AuAgSn3 (C2), +3% uniaxial strain along [100] by SevenNet-l3i5 (machine-learned potential) => uniaxial stress (tension positive) 0.586 GPa
tetragonal SnCsClIBr (P4/mmm), -2.4% uniaxial strain parallel to [100] by DFT (r2SCAN) => uniaxial stress (tension positive) -1.188 GPa